Simulation summary

Q: What does DFT (r2SCAN) give for V14MoIr in P4/mmm?
A: The 3d-projected local density of states at the Fermi level per eV per vanadium atom is 1.20, the 4d-projected local density of states at the Fermi level per eV per molybdenum atom is 0.48 and the 5d-projected local density of states at the Fermi level per eV per iridium atom is 0.24.